Calculations on Ce-doped t-HfO₂ (P42/nmc) at 12.5% of cation sites, with dopants filling successive neighbouring cation planes perpendicular to the polar-phase c axis (stress-free, Hf28Ce4O64 cell) with LDA (remark: not checked against measurements; the tetragonal cell is distorted, and is tetragonal only on average) yield a one third of the trace of the optical dielectric tensor of 5.58.
Calculations on dual cation-doped m-ZrO₂ (P21/c) with Al on 3.12% and Gd on 3.12% of cation sites and charge-compensating vacancies on 1.56% of O sites (stress-free, one quasi-random Zr30AlGdO63 cell) with LDA (remark: not checked against measurements) yield a one third of the trace of the optical dielectric tensor of 5.21.
With r2SCAN, we obtain for Pca2₁ Hf₀.₅Zr₀.₅O₂ with 6.25% Sc on cation sites, compensated by vacancies on 1.56% of O sites (stress-free, one quasi-random Hf15Zr15Sc2O63 cell) (remark: not checked against measurements) a one third of the trace of the optical dielectric tensor of 4.83.
With r2SCAN, we obtain for Ce-alloyed polar Pca2₁ ZrO₂ with Ce on 9.38% of cation sites (stress-free, one quasi-random Zr29Ce3O64 cell) (remark: not checked against measurements) a one third of the trace of the optical dielectric tensor of 5.22.
Calculations on tetragonal (P42/nmc) Hf0.5Zr0.5O2 with La on 6.25% of the cation sites and compensating vacancies on 1.56% of the O sites (stress-free, one quasi-random Hf15Zr15La2O63 cell) with r2SCAN (remark: not checked against measurements; the tetragonal cell is distorted, and is tetragonal only on average) yield a one third of the trace of the optical dielectric tensor of 4.84.
Calculations on t-phase ZrO₂ (space group P42/nmc) with 6.25 cation% Sc and 6.25 cation% Ta (stress-free, one quasi-random Zr28Sc2Ta2O64 cell) with HSE06 (remark: not checked against measurements) yield a one third of the trace of the optical dielectric tensor of 4.73.
Calculations on Ce-alloyed polar Pca2₁ Hf₀.₅Zr₀.₅O₂ with Ce on 3.12% of cation sites (stress-free, one quasi-random Zr16Hf15CeO64 cell) with HSE06 (remark: not checked against measurements) yield a one third of the trace of the optical dielectric tensor of 4.59.
Calculations on the P21/c monoclinic phase of HfO₂ with Ti dopants occupying 3.12% of cation sites (stress-free, one quasi-random Hf31TiO64 cell) with LDA (remark: not checked against measurements) yield a one third of the trace of the optical dielectric tensor of 5.06.
With HSE06, we obtain for the P21/c monoclinic phase of ZrO₂ with Ti dopants occupying 37.5% of cation sites (stress-free, one quasi-random Zr20Ti12O64 cell) (remark: not checked against measurements) a one third of the trace of the optical dielectric tensor of 4.94.
Calculations on dual cation-doped m-HfO₂ (P21/c) with Al on 6.25% and Ce on 3.12% of cation sites and charge-compensating vacancies on 1.56% of O sites (stress-free, one quasi-random Hf29Al2CeO63 cell) with LDA (remark: not checked against measurements) yield a one third of the trace of the optical dielectric tensor of 4.99.
With PBEsol, we obtain for t-phase HfO₂ (P42/nmc) with 12.5 cation % Al filled layer by layer into adjacent cation planes stacked along [010] of the polar phase and compensating vacancies at 3.12% of the O positions (stress-free, Hf28Al4O62 cell) (remark: not checked against measurements; the tetragonal cell is distorted, and is tetragonal only on average) a one third of the trace of the optical dielectric tensor of 4.94.
With LDA, we obtain for Sc-W co-doped m-HfO₂ (P21/c), 6.25 cat% Sc and 3.12 cat% W (stress-free, one quasi-random Hf29Sc2WO64 cell) (remark: not checked against measurements) a one third of the trace of the optical dielectric tensor of 5.09.
With r2SCAN, we obtain for monoclinic (P21/c) HfO2 with Nd on 6.25% of the cation sites and compensating vacancies on 1.56% of the O sites (stress-free, one quasi-random Hf30Nd2O63 cell) (remark: not checked against measurements) a one third of the trace of the optical dielectric tensor of 4.52.
Calculations on tetragonal (P42/nmc) ZrO2 with Ce on 6.25% of the cation sites (clamped to the polar phase's (111) plane at -2% biaxial strain, in its own lowest orientation, one quasi-random Zr30Ce2O64 cell) with r2SCAN (remark: not checked against measurements; the tetragonal cell is distorted, and is tetragonal only on average) yield a one third of the trace of the optical dielectric tensor of 4.98.
Calculations on tetragonal (P42/nmc) ZrO2 with Sc on 6.25% of the cation sites and compensating vacancies on 1.56% of the O sites (clamped to the polar phase's (111) plane at +2% biaxial strain, in its own lowest orientation, one quasi-random Zr30Sc2O63 cell) with LDA (remark: not checked against measurements; the tetragonal cell is distorted, and is tetragonal only on average) yield a one third of the trace of the optical dielectric tensor of 5.44.
With PBEsol, we obtain for the P21/c monoclinic phase of Hf₀.₅Zr₀.₅O₂ with Ca dopants at 3.12% of cation sites and charge-neutralizing O vacancies at 1.56% of sites (stress-free, one quasi-random Zr16Hf15CaO63 cell) (remark: not checked against measurements) a one third of the trace of the optical dielectric tensor of 5.06.
With LDA, we obtain for dual cation-doped m-Hf₀.₅Zr₀.₅O₂ (P21/c) with Y on 6.25% and Ge on 3.12% of cation sites and charge-compensating vacancies on 1.56% of O sites (stress-free, one quasi-random Zr15Hf14Y2GeO63 cell) (remark: not checked against measurements) a one third of the trace of the optical dielectric tensor of 5.03.
Calculations on tetragonal (P42/nmc) Hf0.5Zr0.5O2 with Nd on 18.8% of the cation sites and compensating vacancies on 4.69% of the O sites (stress-free, one quasi-random Hf13Zr13Nd6O61 cell) with HSE06 (remark: not checked against measurements; the tetragonal cell is distorted, and is tetragonal only on average; the cell is held, and may deform if free; nearer to cubic than to tetragonal) yield a one third of the trace of the optical dielectric tensor of 4.45.
With r2SCAN+rVV10, we obtain for P42/nmc Hf₀.₅Zr₀.₅O₂ containing 12.5 cation% Nb and compensating cation vacancies on 3.12% of the cation sites (stress-free, one quasi-random Zr14Hf13Nb4O64 cell) (remark: not checked against measurements; the tetragonal cell is distorted, and is tetragonal only on average) a one third of the trace of the optical dielectric tensor of 5.06.
With PBEsol, we obtain for P42/nmc-phase Hf₀.₇₅Zr₀.₂₅O₂ whose cation sites are 12.5% Al and whose O sites are 3.12% vacant, the vacancies compensating the dopant (stress-free, one quasi-random Hf21Zr7Al4O62 cell) (remark: not checked against measurements; the tetragonal cell is distorted, and is tetragonal only on average) a one third of the trace of the optical dielectric tensor of 4.97.
With r2SCAN, we obtain for In-Nb co-doped m-Hf₀.₅Zr₀.₅O₂ (P21/c), 12.5 cat% In and 12.5 cat% Nb (stress-free, one quasi-random Hf12Zr12In4Nb4O64 cell) (remark: not checked against measurements) a one third of the trace of the optical dielectric tensor of 4.86.
With LDA, we obtain for Ge-Ti co-doped m-Hf₀.₅Zr₀.₅O₂ (P21/c), 6.25 cat% Ge and 6.25 cat% Ti (stress-free, one quasi-random Hf14Zr14Ge2Ti2O64 cell) (remark: not checked against measurements) a one third of the trace of the optical dielectric tensor of 5.27.
With r2SCAN, we obtain for t-phase Hf₀.₅Zr₀.₅O₂ (space group P42/nmc) with 3.12 cation% Ge and 3.12 cation% Ti (stress-free, one quasi-random Hf15Zr15GeTiO64 cell) (remark: not checked against measurements; the cell is held, and may deform if free) a one third of the trace of the optical dielectric tensor of 4.90.
Calculations on Pca2₁ Hf₀.₅Zr₀.₅O₂ with 6.25% Sr on cation sites, compensated by vacancies on 3.12% of O sites (stress-free, one quasi-random Hf15Zr15Sr2O62 cell) with PBEsol (remark: not checked against measurements) yield a one third of the trace of the optical dielectric tensor of 5.19.